With vdW-DF3-opt2, we obtain for rhombohedral Sb$_{2}$Te$_{3}$ a formation energy of -0.12 eV per atom. When it is measured, the formation enthalpy is -56.5 kJ/mol (rhombohedral, 298 K).

With r²SCAN+rVV10, we obtain for alpha-NaFeO2-type SrHfN$_{2}$ a magnetic moment of 0.00 μB per atom.